Computed values

Within r²SCAN+rVV10, interstitial F in 2H-MoS2 (P6_3/mmc, no. 194) is found to have a nearest-neighbour F–S distance, charge state +1 of 1.61 Å and a nearest-neighbour F–S distance, charge state -1 of 2.46 Å.